Simulation summary

1-dimethylamino-2-propanol adsorbed on α-cristobalite SiO2(101) with 4.9 single silanols per nm², not dissociated, surface concentration 0.61E14 cm-2 by r2SCAN+rVV10 (remark: this method missed its lab check) -> energy of adsorption, negative when adsorption is favorable -1.23 eV
Mo(NMe2)4 adsorbed on Ru(0001), with a quarter layer of O in hcp hollows (2×2), not dissociated, surface concentration 0.99E14 cm-2 by r2SCAN+rVV10 (remark: not checked against measurements; partly dissociated, with a bond stretched by over 18%) -> energy of adsorption, negative when adsorption is favorable -3.40 eV
HfCp2Me2 adsorbed on hydroxylated monoclinic HfO2(-111), with 2.3 terminal OH and 2.3 bridging OH per nm², coverage 0.76 per nm², intact by rev-vdW-DF2//r2SCAN+rVV10 (remark: not checked against measurements) -> energy of adsorption, negative when adsorption is favorable -0.92 eV
GeH4 adsorbed on Si(100)-(2×1), with one H on each dimer atom, coverage 0.85 per nm², intact by HSE06-D3//r2SCAN+rVV10 (remark: not checked against measurements) -> energy of adsorption, negative when adsorption is favorable -0.30 eV